## ZrRhPtGa (space group I-4m2)
r2SCAN results
interband contribution to ε2 at 3 eV: 21
interband contribution to ε2 at 5 eV: 14

## Mg3PdCu2In3 (space group P-62m)
r2SCAN results
interband contribution to ε2 at 0.5 eV: 140
interband contribution to ε2 at 0.75 eV: 96
interband contribution to ε2 at 1 eV: 53
interband contribution to ε2 at 1.25 eV: 32
interband contribution to ε2 at 1.5 eV: 20
interband contribution to ε2 at 2 eV: 22